{"compound": "monoclinic HfO2", "space_group": "P21/c", "system": "P on O's site, threefold O site, charge +5, P relaxed off the site, like an interstitial beside a vacancy", "method": "DFT (r2SCAN)", "d(P–Hf) for the 3rd closest Hf neighboring P or its starting site [Å]": 2.81, "k_stretch(P–Hf) for the 3rd closest Hf to P among those adjacent to it or to its initial site [eV/Å²]": 6.1, "phosphorus–oxygen separation for the 5th closest O in the combined coordination environment of P and its unrelaxed site [Å]": 3.04, "k_stretch(P–O) for the 5th closest O to P among those adjacent to it or to its initial site [eV/Å²]": 0.1}